{"formula": "AgNaS2Se2Tl2", "sg": "C2, No. 5", "xc": "r2SCAN0", "remark": "doubtful: it includes the strain energy of another functional's geometry", "energy of mixing from AgTlSSe and NaTlSSe in the I212121 structure [meV/atom]": 4.265}